Simulation summary

- Zr9Mo4Si (P63/mmc): DFT (r2SCAN) interband ε_2 at 0.5 eV 85, interband ε_2 at 0.75 eV 60, interband ε_2 at 1 eV 45, interband ε_2 at 1.25 eV 40, interband ε_2 at 1.5 eV 38, interband ε_2 at 2 eV 29
- Pd4Cu3Ga2 (P-3m1): DFT (r2SCAN) interband ε_2 at 0.5 eV 57, interband ε_2 at 0.75 eV 49, interband ε_2 at 1 eV 44, interband ε_2 at 1.25 eV 28, interband ε_2 at 1.5 eV 16, interband ε_2 at 2 eV 11
- Mg2Ni2AgZn5 (P4/mbm): DFT (r2SCAN) interband ε_2 at 3 eV 14, interband ε_2 at 5 eV 3.9
- Nb4Ir5In (P4/mmm): DFT (r2SCAN) interband ε_2 at 0.5 eV 57, interband ε_2 at 0.75 eV 31, interband ε_2 at 1 eV 17, interband ε_2 at 1.25 eV 17, interband ε_2 at 1.5 eV 17, interband ε_2 at 2 eV 25